{"formula": "cubic ZnIn2S4", "sg": "Fd-3m", "case": "In on Zn's site, in the growth that favours it most", "xc": "r2SCAN with HSE06 band edges", "formation energy E_f of the defect with charge +1 for a Fermi level at the top of the valence band [eV]": -1.82, "formation energy E_f of the defect with charge 0 for a Fermi level at the top of the valence band [eV]": 0.53, "formation energy E_f of the defect with charge -1 for a Fermi level at the top of the valence band [eV]": 2.92}
{"formula": "cubic Laves phase EuPt2(1 1 0) surface", "case": "terminated by Pt over EuPt", "xc": "r²SCAN", "work function [eV]": 4.40}
{"formula": "tetragonal AgGaSiSe4", "sg": "I-4", "case": "V_Se defect", "xc": "r2SCAN+rVV10 with HSE06 band edges", "N_unpaired (q = +2)": 0.00, "N_unpaired (q = 0)": 0.00, "N_unpaired (q = -1)": 1, "N_unpaired (q = -2)": 0.00}
{"formula": "tetragonal MgHgZn2S4", "sg": "I-42m", "case": "N_S defect", "xc": "HSE", "(+3/+1) defect level above the top of the valence band [eV]": 0.36, "(+3/+1) defect level below the bottom of the conduction band [eV]": 2.32, "(+1/-1) defect level above the top of the valence band [eV]": 0.72, "(+1/-1) defect level below the bottom of the conduction band [eV]": 1.96}
{"formula": "monoclinic magnesium perchlorate (Mg(ClO4)2)", "sg": "P21/c", "case": "(0 0 1) surface plane, terminated by half a plane of O over half a plane of O, half a plane of Cl, half a plane of O, half a plane of O and Mg, from the bulk band edges", "xc": "r²SCAN", "ionization potential [eV]": 9.23}
{"formula": "tetragonal VAuGa(1 0 0) surface", "sg": "P4/nmm", "case": "terminated by half a plane of VAuGa over VAuGa", "xc": "r²SCAN", "magnetic moment within the atomic spheres of the uppermost V atoms [μ_B]": 2.31}
{"formula": "cubic aluminum arsenide (AlAs)", "sg": "F-43m", "case": "diffusion of the Ge_Al-V_Al complex, zinc-blende, q=-2", "xc": "HSE", "E_mig for 3D diffusion [eV]": 2.23, "highest saddle-point energy for solute jumps [eV]": 2.23}
{"formula": "RuSi4P4", "sg": "P1", "case": "Se on P's site, site 1a at 0.34 0.23 0.76", "xc": "DD-RSH-CAM", "(+1/-1) defect level above the top of the valence band [eV]": 1.81, "(+1/-1) defect level below the bottom of the conduction band [eV]": 0.28}
{"formula": "monoclinic Li3Zn2SbO6", "sg": "C2/m", "case": "Er_Li defect, Wyckoff site 4g, x = 0, y = 0.33, z = 0", "xc": "r2SCAN with HSE06 band edges", "unpaired electron count excluding 4f shells at charge +2": 0.00, "unpaired electron count excluding 4f shells at charge +1": 1, "unpaired electron count excluding 4f shells at charge 0": 0.00}
{"formula": "gillespite II (BaFeSi4O10)", "case": "(0 0 1) surface plane, terminated by Ba over 2 O, from the bulk band edges", "xc": "HSE", "electron affinity χ [eV]": -0.44}
{"formula": "ilmenite-type zinc metagermanate", "case": "small electron polaron", "xc": "r²SCAN", "remark": "no self-trapped carrier was found", "energy gain of the trapped state over the delocalized state [eV]": 0.00}
{"formula": "c-silicon", "case": "Bi_Si–H_i pair", "xc": "HSE", "pair binding energy (energy cost of separating the pair) for E_F at the VBM [eV]": -0.31, "pair binding energy (energy cost of separating the pair) for E_F at midgap [eV]": 0.83, "pair binding energy (energy cost of separating the pair) for E_F at the CBM [eV]": 1.24, "pair binding energy (energy cost of separating the pair) for neutral pair from neutral constituents [eV]": 1.74}
{"formula": "orthorhombic Fe3Ni2Pd(1 3 1) surface", "sg": "Cmmm", "case": "terminated by Fe3Ni2Pd over Fe3Ni2Pd", "xc": "r²SCAN", "magnetic moment within the atomic spheres of the uppermost Fe atoms [μ_B]": 3.19, "magnetic moment within the atomic spheres of the uppermost Ni atoms [μ_B]": 0.82, "magnetic moment within the atomic spheres of the uppermost Pd atoms [μ_B]": 0.32}
{"formula": "TiW", "sg": "Pmmn", "case": "(011) surface, ending in TiW over TiW", "xc": "r²SCAN", "work function [eV]": 3.72}
{"formula": "hexagonal BaGe3(0001) surface", "sg": "P63/mmc", "case": "terminated by BaGe3 over BaGe3", "xc": "r²SCAN", "specific surface energy [J/m²]": 0.37}
{"formula": "orthorhombic Cs2Te2", "sg": "Pbam", "case": "V_Cs defect", "xc": "r2SCAN+rVV10 with HSE06 band edges", "remark": "further charges may be stable", "(0/-1) defect level above the top of the valence band [eV]": 0.45, "(0/-1) defect level below the bottom of the conduction band [eV]": 1.38}